r²SCAN+rVV10 run on HfS2 in R-3m finished: calculated minimum vertical gap between the valence and conduction bands = 2.32 eV, calculated band-gap energy (incl. SOC) = 1.25 eV; vs lab value: HfS2 (phase not stated): band gap 1.96 eV (single crystal, 298 K, indirect, E perpendicular to c, optical transmission)
r²SCAN + spin-orbit coupling run on InMoO4F in C2/m, hole transport (remark: The holes are so heavy that they may hop rather than move in bands, which the calculation assumes) finished: 900 K Seebeck coefficient when doped to 1e+18 carriers per cubic centimeter = 847 uV/K, 900 K Seebeck coefficient when doped to 1e+19 carriers per cubic centimeter = 649 uV/K, 900 K Seebeck coefficient when doped to 1e+20 carriers per cubic centimeter = 450 uV/K, 900 K Seebeck coefficient when doped to 1e+21 carriers per cubic centimeter = 252 uV/K
r2SCAN run on half-Heusler HfCoSb (remark: signs depend on the cell's orientation) finished: piezoelectric stress coefficient e14 = -0.32 C m⁻²
r2SCAN run on Sr-Mg-Zn compound Sr2MgZn7 in P-4m2 finished: dimensionless electron–phonon coupling (EPC) strength λ = 0.59, percentage of the electron-phonon coupling constant λ from the three lowest branches = 34 %, critical temperature for superconductivity = 1.4 K, anisotropic superconducting transition temperature = 1.4 K, McMillan T_c = 1.6 K, Allen-Dynes superconducting critical temperature = 1.7 K